{"formula": "TiTaN2", "sg": "I41/amd, tetragonal", "case": "migration of the silver interstitial, an ordered alloy", "xc": "HSE06 on r2SCAN geometries", "remark": "not checked against measurements; a hybrid on so coarse a k-mesh is unreliable in a metal", "migration barrier (along [100]) [eV]": 1.30}
{"formula": "interstitial oxygen in amorphous gallium zinc oxide (Ga:Zn = 5:1)", "case": "at a site where it rests at charge 0 as a peroxide ion, with O bonded to Ga at 1.98 Å, Zn at 2.02 Å, and O bonded to Ga at 1.89 Å, Zn at 2.06 Å", "xc": "HSE06 (relaxed in HSE06)", "remark": "a learned potential made the glass; not checked against measurements, and a related check on crystals missed; one site in one model; includes a lasting rearrangement of the glass", "effective correlation energy U [eV]": -0.84}